Q: What does ωB97M-V without VV10//ωB97X-D3(BJ) give for gaseous Hf(NCO)2 (name: bis(isocyanato)hafnium)?
A: The dipole moment is 1.32 D.

Q: What does HSE06 (partly with r²SCAN force constants) + T-matrix and Boltzmann transport give for O on N's site in wurtzite GaN (P63mc) (charge +1, no free-carrier scattering, 1e20 defects/cm³, 300 K, relaxation-time approximation) (remark: the same calculation in r2SCAN missed its lab check on dopants that give free carriers; the defect's scattering is probably a little low)?
A: The phonon frequency (below which 50% of the heat is carried) is 2.7 THz and the phonon mean free path (below which 50% of the heat is carried) is 610 nm.

Q: What does PBEsol ΔSCF on r²SCAN+rVV10 geometries give for an N atom (in H4NSi; bonded to 2 H and Si; accepting an H bond from N) of the adsorbed product of the step N-SiH2I* + NH3 → N-SiH2(NH2)* + HI (earlier: SiH2I2 binds at N-H and loses I as HI) on β-Si3N4(0001) with 6.0 NH2 and 6.0 NH per nm² (coverage 0.67 per nm²) (remark: its lab check passed, but had no case like this; the product may have lower forms)?
A: The core-level N 1s binding energy (from the vacuum level of the adsorbate-free surface, calibrated to one measured line) is 403.24 eV and the core-level N 1s binding-energy shift (relative to the substrate's own line) is 2.69 eV.

Task: estimate the r²SCAN-D4//PBE0-D3(BJ) result for the gas-phase reaction AlHBr2 → AlBr + HBr (remark: the same calculation in ωB97M-V missed its lab check).
Answer: reaction enthalpy at 298 K 229.4 kJ/mol

Q: What does r²SCAN+rVV10 give for wurtzite Al0.75Sc0.25N with Y on 16.7% of the cation sites (stress-free, one quasi-random Al28Sc12Y8N48 cell)?
A: The static permittivity perpendicular to c (at fixed strain) is 10.32 and the static permittivity along c (at fixed strain) is 14.37.

Q: What does r²SCAN+rVV10 give for Ni_3 adsorbed on F-covered α-cristobalite SiO2(101) (4.9 F/nm²) (best structure from the search, no reaction with the substrate) (remark: this method missed its lab check; an atom lies within the surface; includes the cost of raising sunken adatoms to the surface; rests on an intact structure that is metastable against reacting with the surface)?
A: The binding energy per atom against isolated adatoms (positive if bound) is 1.20 eV and the energy to detach one atom as an isolated adatom is 2.16 eV.

Task: estimate the r2SCAN result for a Cr atom occupying a Hf lattice site in monoclinic hafnium dioxide (No. 14) (most favourable atomic arrangement for each defect charge) (remark: the supercell may bias an open shell's anisotropy; not checked against measurements).
Answer: lowest principal value of the elastic dipole (positive if it expands the crystal) (charge -1, Fermi level at the valence band top) -10.0 eV, middle principal value of the elastic dipole (positive if it expands the crystal) (charge -1, Fermi level at the valence band top) -2.2 eV and highest principal value of the elastic dipole (positive if it expands the crystal) (charge -1, Fermi level at the valence band top) 1.7 eV

Q: What does RPBE ΔSCF on r²SCAN+rVV10 geometries give for a C atom (bonded to 3 H and N; one of 8 alike) of intact adsorbed Mo(NMe2)4 on bare (0001)-oriented ruthenium surface (at a coverage of 0.99/nm²) (remark: not checked against measurements)?
A: The core-level C 1s binding-energy shift (relative to C bonded to 3 H and N in gaseous Mo(NMe2)4, after adding the adsorbate-free surface's work function) is -0.16 eV.

Q: What does optB88-vdW//rev-vdW-DF2 give for ditungsten nitride (No. 166) (remark: not checked against measurements)?
A: The harmonic free energy of formation at 200 °C (from solid W and N2 gas at 1 bar) is -0.134 eV/atom, the harmonic free energy of formation at 300 °C (from solid W and N2 gas at 1 bar) is -0.105 eV/atom and the harmonic free energy of formation at 400 °C (from solid W and N2 gas at 1 bar) is -0.077 eV/atom.

Q: What does a collision-limit estimate on PBE0-D3(BJ) give for the gas-phase reaction LaMe3 → LaMe2 + Me (remark: not checked against measurements)?
A: The log10 of an upper bound on the high-pressure rate constant in s⁻¹ (200 °C) is -10.5, the log10 of an upper bound on the high-pressure rate constant in s⁻¹ (300 °C) is -5.6 and the log10 of an upper bound on the high-pressure rate constant in s⁻¹ (400 °C) is -2.2.

Task: estimate the RPBE//rev-vdW-DF2 result for Al(CH3)I2(ads) → AlI2(ads) + CH3(ads) on Al3Ta(110) with Al termination (remark: this method puts whole depositions too far uphill).
Answer: reaction energy (each species adsorbed separately) 0.35 eV

Q: What does r2SCAN give for H_O in a-GaZnO (Ga:Zn = 1:5) (H bound to a pair of Zn atoms at distances of 1.63 and 1.68 Å, q = +1, no O closer to H than the one at 2.86 Å) (remark: a learned potential made the glass; this method's wavenumbers just missed their lab check)?
A: The highest harmonic wavenumber of H is 1622 cm-1 and the Bader charge of H is -0.40 e.

Q: What does DD-r²SCAN give for C at an interstitial site in diamond-cubic germanium (No. 227) (total magnetic moment 1 μB for q = +1 and 0 μB for q = 0) (remark: the spin is unsure; from an extrapolated curve; such barriers missed their lab check, and real ones can be far lower)?
A: The classical capture barrier from the configuration-coordinate curves (hole capture at charge 0) is 0.00 eV.

Q: What does PW6B95-D3(BJ)//ωB97X-D3(BJ) give for the gas-phase reaction Al(CH3)3 + cyclo[OSiH2OSiH2] → Al(OSiH2OSiH2CH3)(CH3)2 (second reactant: a molecular model of a siloxane ring of two Si; surface modeled: silica) (remark: not checked against measurements)?
A: The activation enthalpy at 298 K (from separated reactants, singlet path) is -62.4 kJ/mol.

Task: estimate the HSE06 ΔSCF on r²SCAN geometries result for a defect pair of substitutional Te and substitutional B in diamond cubic elemental silicon (charge +1, atom: Te with 1 B at 2.40 Å and 3 Si at 2.63 Å, part of the defect) (remark: such values missed their lab check, which had only other elements; one k-point can split like atoms by about 0.3 eV).
Answer: core-level Te 3d binding-energy shift (relative to Te on Si's site at charge +2) -0.33 eV

Task: estimate the PBEsol result for atomic site-swapping disorder in MoAl5 (No. 167) (chemical long-range order -0.01 on a scale from 0 for random to 1 for ordered) (remark: a cell changed shape, which a film might not allow).
Answer: typical distance from Mo to the nearest Mo 2.90 Å, typical distance from Mo to the nearest Al 2.67 Å and typical distance from Al to the nearest Al 2.71 Å

Q: What does r²SCAN+rVV10 give for the reaction HfH2* + F* + SiH4(g) → HfH3* + SiH3F(g) at a top Hf atom (originally bonded to 6 F) on HfF4 (100) (1.52 nm² surface cell) (remark: not checked against measurements)?
A: The reaction energy of the ligand's uptake is 1.10 eV.

Task: estimate the RPBE//rev-vdW-DF2 result for the elementary step *AlH2(Me-amd) → *AlH2 + *Me-amd on the Al/Ir termination of IrAl(110) (Me-amd: N,N'-dimethylacetamidinate) (remark: the barrier may be far too high, as the path may not begin at the reactant's lowest pose; DFT didn't follow the whole path).
Answer: energy of the transition state relative to the gas-phase reactant -0.65 eV

Task: estimate the optB88-vdW//r²SCAN+rVV10 result for the reaction Hf(NMe2)4 → C8H23HfN4* + H* (by C-H scission; Hf(NMe2)4 = tetrakis(dimethylamido)hafnium) at a full inhibitor layer of aniline (bound by aniline → C6H6N* + ½ H2; 4.3 per nm²) on bare NiAl(110) surface (0.92 nm² supercell) (remark: not checked against measurements; a higher saddle may lie on the way; an unconfirmed saddle; the inhibitors move aside, over an unknown barrier).
Answer: transition-state energy (relative to the separated reactants) 2.15 eV, activation barrier (from the adsorbed state) 3.16 eV and shift of the transition-state energy by the inhibitor (inhibited less uninhibited surface, each at its best site) 3.38 eV

Q: What does rev-vdW-DF2//r²SCAN+rVV10 give for the NH3 + bare rutile TiO2(110) system (undissociated, 0.87 molecules/nm²) (remark: depends on the slab's thickness)?
A: The adsorption energy (negative if bound) is -1.28 eV.

Q: What does LAK on r²SCAN geometries give for an O atom (bonded to 1 Ga and 2 Zn; to 1 In, 1 Ga and 1 Zn without the defect; 2.35 Å from the defect) at an O vacancy (charge +2; the missing O was bonded to 2 In and 2 Zn; nearest metals Zn at 1.9 Å, Zn at 2.3 Å, In at 2.3 Å, In at 3.0 Å and Zn at 3.3 Å) in underdense amorphous InGaZnO4 of density 4.75 g/cm³ (remark: such values missed their lab check; a learned potential made the glass; the structure isn't a minimum in HSE06; includes a lasting rearrangement of the glass)?
A: The quadrupole coupling C_Q of ¹⁷O is 3.25 MHz.

Task: estimate the HSE06 (partly with r²SCAN force constants) + T-matrix and Boltzmann transport result for a P atom occupying an Al lattice site in wurtzite aluminium nitride (No. 186) (orientational average, P in an off-center position, net defect charge -2, free-carrier scattering omitted) (remark: the same calculation in r2SCAN missed its lab check on dopants that give free carriers; the defect's scattering is probably a little low).
Answer: lattice thermal conductivity at 300 K (1e17 defects/cm³) 338 W/(m K), lattice thermal conductivity at 300 K (1e18 defects/cm³) 322 W/(m K), lattice thermal conductivity at 300 K (1e19 defects/cm³) 239 W/(m K) and lattice thermal conductivity at 300 K (1e20 defects/cm³) 97.1 W/(m K)

Q: What does LDA give for Ba-doped SrTiO3 perovskite (3 Ba replacing Sr per 4 f.u.) (lowest arrangement found, (111) film at -2% biaxial strain, space group Pm, pseudocubic axes a ≤ b ≤ c, single domain at 0 K and fixed strain) (remark: the same calculation in r2SCAN+rVV10 missed its lab check; functionals disagree on how polar it is; for one orientation of the dopants; seems to include a switch that may be irreversible; the cell is polar, so this may be a frozen ferroelectric's response; r2SCAN+rVV10 missed a lab check of how strain shifts anatase's soft mode; omits the quantum motion that keeps real SrTiO3 non-polar)?
A: The polarization induced by 1 MV/cm (normal to the film, in the softer sense) is 40.94 μC/cm² and the energy density stored at 1 MV/cm (normal to the film, in the softer sense) is 5.02 J/cm³.

Task: estimate the dielectric-dependent range-separated hybrid r²SCAN result for O2_Se substitutional complex in monolayer 1T-PtSe2 without substrate (remark: the same atoms are lower as another defect; such values missed their lab check).
Answer: transition level above valence band (0/-1) 2.32 eV, transition level below conduction band (0/-1) 0.15 eV and transition level relative to the vacuum level (0/-1) -4.12 eV

Task: estimate the LAK on r²SCAN geometries result for an In atom (bonded to 5 O; 3.50 Å from the defect) at interstitial H (charge -1; as H on metal; nearest metals In at 1.7 Å, Ga at 2.3 Å, In at 3.0 Å, Ga at 3.2 Å and Ga at 3.2 Å) in amorphous In-Ga oxide (In:Ga = 3:1) (remark: such values missed their lab check, which had only other elements; a learned potential made the glass; the structure isn't a minimum in HSE06; usually not the lowest form at this charge; includes a lasting rearrangement of the glass).
Answer: quadrupole coupling C_Q of ¹¹⁵In -171 MHz

Q: What does HSE06 give for In on Si's site with added H near the interface of HfO2/SiO2 on Si0.75Ge0.25(001) strained to Si (3.0 Å beneath interface 1 in Si0.75Ge0.25, upper (001) Si0.75Ge0.25–SiO2 interface) (remark: one site in one model; not checked against measurements)?
A: The binding energy (positive if bound) relative to a free H atom (charge 0 before and after) is 2.18 eV, the binding energy (positive if bound) relative to a free H atom (Fermi level at the VBM of Si0.75Ge0.25) is 2.18 eV, the binding energy (positive if bound) relative to a free H atom (Fermi level at mid-gap of Si0.75Ge0.25) is 1.85 eV and the binding energy (positive if bound) relative to a free H atom (Fermi level at the CBM of Si0.75Ge0.25) is 1.40 eV.

Q: What does rev-vdW-DF2//r²SCAN+rVV10 give for the reaction HfCp(OMe)3 → Hf(C5H5)(OMe)2* + OMe* (with one of the surface's OH pulled off it and onto the Hf, so that the unit has no bond to the surface; HfCp(OMe)3 = (cyclopentadienyl)trimethoxohafnium) on Cu2O(100) model of the Cu native oxide, with 5.6 bridging OH sites per nm² (1.43 nm² supercell) (remark: r2SCAN+rVV10 missed its lab check on barriers)?
A: The activation barrier (from the adsorbed state) is 0.48 eV and the transition-state energy (relative to the separated reactants) is -0.44 eV.

Q: What does spin-polarized r²SCAN+rVV10 on geometries relaxed without spin give for a shorted FeCAP made of (001)-oriented Pca21 Hf0.5Zr0.5O2 and W(110) electrodes (8 cation planes thick, ordered alloy, bcc W strained to fit the film, abrupt single-domain model, polarization counted from cubic fluorite, with 1/2 O removed for each outermost cation at its top interface, polarized away from the top interface) (remark: not checked against measurements; includes any change in the interface's reconstruction)?
A: The energy change from the stoichiometric interface (relative to O2 at 0 K, uncorrected) is 4.48 eV per O removed.

Q: What does scalar-relativistic r²SCAN give for an isolated neutral B–Hg atom pair (putative electronic ground state)?
A: The highest occupied orbital energy (0.5 Å apart) is -4.77 eV, the highest occupied orbital energy (0.6 Å apart) is -5.26 eV, the highest occupied orbital energy (0.7 Å apart) is -4.41 eV, the highest occupied orbital energy (0.8 Å apart) is -4.33 eV, the highest occupied orbital energy (0.9 Å apart) is -4.37 eV and the highest occupied orbital energy (1 Å apart) is -4.46 eV.

Q: What does PBE0-D3(BJ)//ωB97X-D3(BJ) give for the gas-phase dissociative ionization e⁻ + MoCl4(NCMe) → MoCl3(NCMe)⁺ + Cl + 2 e⁻ (NCMe: acetonitrile) (remark: not checked against measurements)?
A: The thermochemical threshold energy at 0 K is 10.30 eV.

Q: What does HSE06-D3(BJ)//r²SCAN+rVV10 give for the reaction Al* + 3 F* + SiH4(g) → Al vacancy + AlHF2(g) + SiH3F(g) at a top Al atom (originally bonded to 5 F) on five-coordinate site of α-AlF3(01-12) (1.92 nm² surface cell) (remark: r2SCAN+rVV10 missed its lab check on which materials etch)?
A: The overall reaction energy per atom removed is 5.68 eV.

Q: What does PBE0-D3(BJ)//ωB97X-D3(BJ) give for the reaction of SiH2Cl2 with SiHCl3 to form SiHCl2SiCl3 and H2 in the gas phase (remark: not checked against measurements)?
A: The activation enthalpy at 298 K (from separated reactants, singlet path) is 246.0 kJ/mol.